DFT results

Q: What does HSE give for Pd2Ni2SnGe (space group C2/m)?
A: The formation energy from the elements is -0.48 eV atom⁻¹.